Calculated properties

argutite (germanium dioxide), gallium replacing germanium paired with aluminum replacing germanium (Ga(Ge)–Al(Ge)), charge 0, spin 1, about Cs symmetry, nucleus: Ge with 6 O at 1.83 to 1.95 Å, 1.95 Å from the atom with the most spin; PBEsol on HSE06 geometries (remark: not a gapped ground state in this method); ⁷³Ge NQCC (eQV_zz/h) 16.8 MHz; local spin population from Voronoi analysis -0.007 electrons